First-principles data

- bismuth scandate (BiScO$_3$) [R3c, no. 161], bismuth-on-scandium antisite defect: the study of a defect (r2SCAN, against HSE06's band edges) defect's formation energy in mid-gap, under the growth that favours it 0.77 eV
- GaCdPS [R3m, no. 160]: HSE06 volume 23 Å³ per atom
- InSbTe$_3$ [R3m, no. 160]: HSE06 calculated band gap 0.0 eV
- CoMo$_2$B$_2$ [Immm, no. 71], (112) surface plane, NSP calculation: r²SCAN work function 4.9 eV
- zinc hexafluorotitanate (ZnTiF$_6$) [R-3, no. 148], start: r²SCAN: GW (G₀W₀@r2SCAN) calculated band gap 8.4 eV
- ordered Sc$_{4.5}$Al$_{1.5}$N [P-3m1, no. 164], (0001) surface plane: r²SCAN (remark: on (0001), next to Al and Sc) energy of H2's fragments side by side in r2SCAN -1.67 eV
- Rh$_3$TiZr$_2$ [Immm, no. 71]: r²SCAN bulk modulus 182 GPa
- Mg$_2$BaP$_2$ [P-3m1, no. 164]: the study of doping limits (r2SCAN, against HSE06's band edges) n-type doping limit below the conduction-band bottom -0.86 eV, p-type doping limit above the valence-band top 0.20 eV
- Ba$_6$Ge$_2$O [P2$_1$/c, no. 14], cadmium at an interstitial site: the study of a defect (r2SCAN, against HSE06's band edges) defect's formation energy in mid-gap, under the growth that favours it 1.26 eV, interstitial's formation energy in mid-gap, from its element 0.48 eV
- Zr3ZnN [Cmcm]: LDA density 7.22 g/cm³, energy above competing phases -44 meV/atom, states at Fermi level 0.60 per eV per atom
- ZnCa$_2$As$_2$ [Ibam, no. 72], elements: metals: r²SCAN (remark: another defect is cheaper) energy of the cheapest swap of two unlike atoms 2.55 eV
- Dy2 S5 Sn1 [Pbam]: r²SCAN density 6.03 g/cm³, energy above competing phases 22 meV/atom
- Ni$_2$W$_4$C [Fd-3m, no. 227]: r²SCAN volume 13 Å³ per atom
- Zn4Sn3WP16O48 [P1]: HSE06 calculated least direct gap 3.24 eV
- CuGe$_{12}$Si$_{16}$Sb$_3$ [P1, no. 1]: HSE06 calculated band gap 0.6 eV
- SnV4O12 [C2]: r²SCAN bulk modulus 45 GPa
- Na$_2$GeS$_3$ [P2$_1$/c, no. 14], (110) surface plane: r2SCAN+rVV10 surface energy 0.4 J/m²
- scandium thiophosphate (ScPS$_4$) [P-1, no. 2]: r2SCAN+rVV10 volume 22 Å³ per atom
- AlFe$_3$Mn$_4$ [P4/mmm, no. 123]: r²SCAN largest atomic moment 3.39 μB, magnetisation 0.25 T, size of the spin polarisation at Fermi level 2 %
- InPdCa [P-62m, no. 189], neutral vacant calcium site, Ca-rich limit: r²SCAN formation energy 2.6 eV
- lithium monoarsenide (LiAs) [P2$_1$/c, no. 14]: DD-r2SCANH with spin-orbit coupling excess of the least direct gap over the band gap by DD-r2SCANH 0.29 eV
- Sm10Te19 [P42/n]: r2SCAN+rVV10 shear modulus 32 GPa, Young's modulus 82 GPa
- Ir$_4$SrB$_4$ [P4$_2$/n, no. 86]: r²SCAN magnetic moment 0.0 μB per atom
- InNb$_5$ [C2/m, no. 12], (310) surface plane: r²SCAN surface energy 1.9 J/m²